Formula; System; Method; Remark; Quadrupole coupling C_Q of ¹⁷O [MHz]
amorphous InGaZnO4; "O atom (bonded to 1 In, 1 Ga and 2 Zn; 3.35 Å from the defect) at an O vacancy holding one H (charge -1; as H on metal; the missing O was bonded to 1 In, 1 Ga and 1 Zn; nearest metals Ga at 1.8 Å, Zn at 2.1 Å, In at 2.6 Å, Zn at 2.7 Å and Zn at 3.3 Å)"; HSE06 on r²SCAN geometries; "such values missed their lab check; a learned potential made the glass; it may ionize in a larger cell; metals trap two of the electrons, and in HSE06 such forms are almost never as stable as charge +1; includes a lasting rearrangement of the glass"; 2.37